First-principles data

compound & space group & case & lab value & method & remark & result \\
\hline
ScTaO$_4$ & P$\bar{4}$m2, no. 115 & - & - & MS2 & doubtful & average electron effective mass 0.68 m_0 \\
Cd5PbS5Se & P3m1 & at 0.5 GPa & - & r2SCAN & - & cell length a 4.206 Å; unit cell dimension c 21.28 Å; ρ 5.136 g/cm3; mean NN distance 2.571 Å; average nearest-neighbor distance at the 4-coordinate Pb site 2.859 Å \\
Sn$_4$S$_3$Se$_4$Te & P3m1, no. 156 & - & - & r2SCAN+D3(BJ) & - & average volume per atom 24.8 Å³ per atom \\
LiAlH4 & P-43m & -0.75% biaxial strain in the (110) plane & unstrained LiAlH4 (monoclinic, P21/c): density = 0.92 g/cm³ (298 K) & PBEsol & - & ρ 0.986 g/cm3; mean NN distance 1.662 Å; minimum first-shell coordination distance d$_{min}$ of Li 1.832 Å; maximum first-shell bond length around lithium 1.838 Å; out-of-plane strain ε$_⊥$ for the (110) orientation 0.925 % \\
SnSi$_7$ & Pm, no. 6 & under biaxial strain of -0.5% in the (001) plane & - & PBEsol & - & ΔE vs. the undeformed cell 0.619 meV atom⁻¹; average of the two in-plane principal stresses (tension taken as positive) -0.923 GPa \\
HfTi$_3$NbN$_5$ & R3m, no. 160 & under biaxial strain of -1% in the (0001) plane & - & r2SCAN & - & calculated band gap E$_g$ 0.00 eV \\
Zr$_3$Sc & Pm$\bar{3}$m, no. 221 & keeping the CeZr$_3$ lattice & - & PBE & - & mean magnitude of the group velocity on the Fermi surface 2.961 10⁵ m/s; G$_{Hill}$ 32.91 GPa; isotropic Young's modulus in the Voigt–Reuss–Hill (VRH) scheme 85.21 GPa; elastic modulus C$_{11}$ 98.81 GPa; elastic modulus C$_{12}$ 54.25 GPa; elastic modulus C$_{44}$ 42.75 GPa \\
HfPtS$_4$ & P2/m, no. 10 & under biaxial strain of +1.5% in the (100) plane & - & r2SCAN+D3(BJ) & - & cell length a 5.702 Å; b lattice parameter 3.643 Å; unit cell dimension c 6.016 Å; ρ 6.670 g/cm3; mean NN distance 2.444 Å; minimum first-shell coordination distance d$_{min}$ of Hf 2.538 Å \\
V$_2$RuFe & P4/mmm, no. 123 & under biaxial strain of -1.6% in the (100) plane & - & CHGNet 0.3.0 (machine-learned potential) & - & average volume per atom 12.7 Å³ per atom \\
InRuSn$_4$ & I4/mcm, no. 140 & - & - & PBEsol & - & elastic modulus C$_{33}$ 131.7 GPa; elastic modulus C$_{44}$ 11.89 GPa \\
ScSbSe$_2$Te & R3m, no. 160 & (0001) in-plane biaxial strain of +1.6%, no out-of-plane cell relaxation & - & PBE+D3(BJ) & - & mean NN distance 2.832 Å; minimum first-shell coordination distance d$_{min}$ of Se 2.652 Å; maximum first-shell bond length around selenium 2.984 Å \\
InScN2 & P3m1 & - & - & PBEsol & - & elastic modulus C$_{33}$ 158.4 GPa; elastic modulus C$_{44}$ 48.49 GPa; Poisson's ratio (Voigt–Reuss–Hill average) 0.348; polycrystalline P-wave velocity 6.189 km/s; polycrystalline shear wave velocity 2.987 km/s; θ$_D$ from the mean sound velocity 407.3 K \\